Computed values

According to HISS + one-dimensional multiphonon theory with HSE06 coupling, the complex formed by substitutional In and substitutional In in diamond-cubic germanium (Fd-3m) (net spin 1 μB at charge -1 and 0 μB at charge -2) (remark: the pair isn't bound at some charges; such values missed their lab check badly, and real capture can be far faster) has a direct multiphonon capture cross-section at 300 K (electron capture at charge -1) of 3.9e-17 cm². At the DD-PBE0 on HSE06 geometries level, the complex formed by Al on the Y site and Al on the Y site in cubic yttrium oxide (Ia-3) (charge +1, spin 1/2, on the Y site with 6 O at a mean 2.28 Å and the Y site with 6 O at a mean 2.28 Å, about C1 symmetry, nucleus: Y with 6 O at 2.24 to 2.34 Å, 3.83 Å from the atom with the most spin) (remark: a lower, rearranged state exists; the isotropic part lacks core polarization) shows an isotropic ⁸⁹Y hyperfine coupling a of 0.98 MHz and an axial ⁸⁹Y hyperfine coupling b (A∥ = a + 2b) of 0.03 MHz. At the DFT-r2SCAN level, substitutional Mo at the Σ5(310)[001] symmetric tilt grain boundary in fcc Cu (one Mo atom per 0.20 nm² of boundary, pulled along its normal at 0 K with the lateral lattice held, 40-site bicrystal 3.6 Å across at its narrowest with boundaries 12 Å apart, strain counted from the clean bicrystal's length) shows a distance between the Cu-Cu neighbours that the load stretches most (at 0% strain) of 2.35 Å and a radius of the largest void, to the nearest nucleus (at 0% strain) of 2.0 Å. At the r²SCAN+rVV10 level, the reaction H* → H(g) (desorption of a radical) at a surface Al atom on otherwise unpassivated AlSb(110) surface (a neighbouring Sb bears nothing, 1.61 nm² cell) shows a length of the Al-H bond before it breaks of 1.59 Å. At the DD-PBE0 on HSE06 geometries level, Sr on Hf's site in HfZrO4 (Pc) (polar orthorhombic phase, Hf and Zr in alternate (001) planes, charge -1, spin 1/2, about C1 symmetry, nucleus: Hf with 7 O at 2.03 to 2.26 Å, 2.08 Å from the atom with the most spin) (remark: this charge is never the stable one) shows a net spin on the atom (in its Voronoi cell) of -0.013 electrons. At the DFT-r2SCAN level, vanadium (V, which isn't a vacancy) on Al's site in rhombohedral LaAlO3 (R-3c) (in its lowest form at each charge) (remark: not checked against measurements) shows a transition level above valence band (+1/0) of 2.29 eV. At the DFT-r2SCAN level, Pca2₁ HfO<sub>2</sub> with 3.12% La on cation sites and 1.56% H on anion sites (stress-free, one quasi-random Hf31LaO63H cell, uniform polarization reversal through the tetragonal structure) (remark: not checked against measurements) shows a switching barrier of 85.0 meV per formula unit, an energy of the reversed state relative to the start, with the dopants left in place of 12.7 meV per formula unit and a spontaneous polarization (half the charge switched along c) of 49.6 μC/cm². At the LAK + Landauer transport level, Mo on the Ni site at the (011) twin boundary in MnP-type NiSi (1.51 solute atoms per nm²) (remark: the same calculation in r2SCAN missed its lab check on pure metals' clean boundaries; may not be converged) shows a specific resistance added to the clean boundary's of 0.13 fΩ m², a specific resistance of 2.02 fΩ m², a mean electron reflection probability of 53.0 % and a Landauer conductance per area of 0.2626 ×10¹⁵ S/m². According to LAK on r²SCAN geometries, an O atom (bonded to 3 Ga; 3.09 Å from the defect) at an O vacancy holding two H (charge 0; as two H on metals; the missing O was bonded to 3 Ga; nearest metals Ga at 1.7 Å, Ga at 2.1 Å, Ga at 2.9 Å, Ga at 3.2 Å and Ga at 3.5 Å) in glassy Ga<sub>2</sub>O<sub>3</sub> (remark: such values missed their lab check; a learned potential made the glass) has a quadrupole coupling C_Q of ¹⁷O of 3.94 MHz. At the DFT-r2SCAN level, an O atom (neighbours Ga at 1.90 Å (which has 3 O), Ga at 2.02 Å (5 O), Ga at 2.04 Å (4 O), Zn at 2.06 Å (4 O); 3.06 Å from the defect) at an O vacancy holding one H (charge 0; as H on metal; the missing O was bonded to 1 Ga and 3 Zn; nearest metals Zn at 1.8 Å, Zn at 2.0 Å, Ga at 2.2 Å, Zn at 2.5 Å and Zn at 3.2 Å) in a-InGaZnO (In:Ga:Zn = 1:3:6) (remark: not checked against measurements; a learned potential made the glass; this form is never the stable one in HSE06) shows an isotropic ¹⁷O hyperfine coupling of -70.2 MHz, a principal ¹⁷O hyperfine value (smallest in size) of -60.6 MHz, a principal ¹⁷O hyperfine value (middle in size) of -60.8 MHz and a principal ¹⁷O hyperfine value (largest in size) of -89.3 MHz. At the r²SCAN+rVV10 level, a zero-bias (short-circuit) capacitor with Rh(110) contacts on both faces of a P42/nmc HfO<sub>2</sub>(100) layer (8 cation planes thick, clamped to the polar phase's lattice, pseudocubic indices, fourfold axis in the plane along the polar phase's long axis, fcc Rh strained to fit the film, abrupt single-domain model, planes counted from an interface, mean of both sides) (remark: not checked against measurements) shows a density of states at the Fermi level in cation plane 1 of 0.0845 per eV per cation, a density of states at the Fermi level in cation plane 2 of 0.00415 per eV per cation, a density of states at the Fermi level in cation plane 3 of 0.000385 per eV per cation and a density of states at the Fermi level in cation plane 4 of 3.15e-05 per eV per cation. At the PBEsol ΔSCF on r²SCAN+rVV10 geometries level, a C atom (in C9H23HfN3; bonded to H, N and C) of the adsorbed product of the step O-Hf(NEtMe)3* + O → O-Hf(NEtMe)2(NMeCHMe)* + OH (earlier: Hf(NEtMe)4 binds at O-H and loses NEtMe as HNEtMe) on hydroxylated (-111) surface of monoclinic HfO<sub>2</sub> with 2.3 terminal and 2.3 bridging OH groups per nm² (coverage 0.76 per nm²) (remark: not checked against measurements; the product may have lower forms; about the mean of a spin-split line) shows a core-level C 1s binding-energy shift (relative to C bonded to 2 H, N and C in gaseous Hf(NEtMe)4) of -1.26 eV. According to PBEsol ΔSCF on r²SCAN+rVV10 geometries, a surface Zr atom (bonded to 5 O, and to I of the adsorbate; 0.8 Å below the adsorbate-free surface's top heavy atom) beside reacted TiI4 (split into I3Ti (on O and Zr) and I (on Zr)) on clean (-111) face of ZrO<sub>2</sub> in the monoclinic phase (coverage 0.75 per nm²) (remark: its lab check passed, but had no case like this; its calibration, in a metal, may not carry over; other products may be lower; less sure for a transition metal in a compound) has a core-level Zr 3d5/2 binding energy (from the vacuum level of the adsorbate-free surface, calibrated to one measured line) of 186.26 eV. At the optB88-vdW//rev-vdW-DF2 level, H* on EtCp-precovered Mo(110) (2.3 EtCp/nm²) (1.75 nm² cell) (remark: the same calculation in rev-vdW-DF2 missed its lab check on clean surfaces; the clean surface's cell may differ in width) shows a change in adsorption energy from the clean surface (positive if weaker) of 0.01 eV. According to ωB97X-D3(BJ), the gas-phase protolysis Cu(iPr-amd) + HCOOH → Cu(HCOO) + HiPr-amd (HiPr-amd: N,N'-diisopropylacetamidine, iPr-amd: N,N'-diisopropylacetamidinate) has a reaction entropy at 298 K and 1 bar of 9.9 J/(mol K). According to LC-ωPBE-D3(BJ)/SMD//B3LYP-D4, the aqueous cleavage of the Si-O bond of Si(OH)-O at a corner of the cube Si8O12, whose other corners bear H (a cluster model of SiO2) by HF2⁻ (3 further explicit waters, etchant at 1 mol/L, associative path) (remark: this method missed its lab check) has a Gibbs energy barrier at 25 °C (largest rise from the reactants or any minimum reached first) of 59.3 kJ/mol and a log10 of the Eyring rate per bond in s⁻¹ (25 °C, 1 mol/L of etchant) of 2.4. At the HSE06 on r²SCAN geometries level, InN (space group P63mc) doped with 2.0×10²¹ cm⁻³ Ge (6.25% of the In sublattice) (periodic array of neutral dopants, at the undoped r2SCAN lattice, no spin-orbit coupling) (remark: not checked against measurements) shows a number of free electrons per dopant of 1 and a calculated band gap of the undoped host of 0.668 eV. According to binary-encounter-Bethe (BEB) theory on Hartree-Fock orbitals with an ωB97M-V threshold, gaseous LaCl2(NHtBu) (name: (tert-butylamido)dichlorolanthanum) (remark: not checked against measurements) has an electron-impact ionization rate coefficient (Maxwellian electrons, kT = 2 eV) of 5.9e-16 m³/s, an electron-impact ionization rate coefficient (Maxwellian electrons, kT = 3 eV) of 4.8e-15 m³/s, an electron-impact ionization rate coefficient (Maxwellian electrons, kT = 5 eV) of 3.2e-14 m³/s and an electron-impact ionization rate coefficient (Maxwellian electrons, kT = 10 eV) of 1.7e-13 m³/s. According to rev-vdW-DF2, the band of the antisymmetric C-H stretch of CH3 bonded to N (the 3rd highest in wavenumber of 3 such; 3 modes per cell) at the reacting site after the step Hf(NMe2)4 → Hf(NMe2)3* + NMe2* on bare Ir(111) (1.0 nm² cell) (remark: not checked against measurements; the product may have lower forms) has an infrared intensity (per cell, field normal to the surface) of 17 km/mol. According to LAK on r²SCAN+rVV10 geometries, 2H-phase MoSe<sub>2</sub> (P63/mmc) with 2.08% Cl-for-Se substitution (dopant concentration 6.7×10²⁰ cm⁻³) (bulk layered crystal, periodic array of neutral dopants, at the undoped r2SCAN+rVV10 lattice, site symmetry 3m, no spin-orbit coupling) (remark: not checked against measurements; another form is close in energy, and other methods may prefer it; its carriers are neither clearly free nor bound) has a magnetic moment per dopant of 0.94 μB, a magnetic moment on Cl of 0.03 μB and a magnetic moment on Cl's neighbors of 0.98 μB. At the LAK with a full core hole on r²SCAN geometries level, the mean spectrum of 56 random O atoms in a-InGaZnO (In:Ga:Zn = 10:1:1) (defect-free, 1 eV broadening, energy scale calibrated to ZnO's measured peak) (remark: not checked against measurements; a learned potential made the glass) shows a peak cross-section of the O K-edge absorption (1st of 2 peaks) of 0.90 Mb and a peak cross-section of the O K-edge absorption (2nd of 2 peaks) of 0.67 Mb. According to r²SCAN+rVV10, Cl-adsorbed Pd(100) (θ = 3.3 Cl/nm², initially adsorbate-free surface) (1.21 nm² cell) (remark: its electronic state is in doubt; r2SCAN+rVV10's magnetism here may be an artefact) has a mean Bader charge (added Cl bonded to 4 Pd) of -0.42 e and a mean Cl-Pd bond length (added Cl bonded to 4 Pd) of 2.512 Å. According to r²SCAN+rVV10, the band of the symmetric Si-Cl stretch of Cl bonded to Si (mixed with the skeletal bend at SiH bonded to two Cl and N; one mode per cell) at the reacting site after the step N-H* + SiHCl3 → N-SiHCl2* + HCl on β-Si<sub>3</sub>N<sub>4</sub>(0001) with NH<sub>2</sub> and NH coverages of 6.0 and 6.0 nm⁻² (1.5 nm² cell) (remark: the product may have lower forms; less sure, as it couples to atoms that were held) has a share of the named motion in the band of 76 %. According to rev-vdW-DF2, the band of the O-H stretch of hydrogen-bonded OH bonded to Ga and In (one mode per cell) at the reacting site before the step O-H* + O-MoO2Cl* → (O)2MoO2* + HCl (earlier: MoO2Cl2 binds at O-H and loses Cl as HCl) on amorphous InGaZnO<sub>4</sub> surface model (OH coverage = 6.9 nm⁻²) (1.2 nm² cell) (remark: such values missed their lab check in r2SCAN+rVV10; one small patch, and a learned potential made the glass) has a harmonic wavenumber of 3228 cm-1.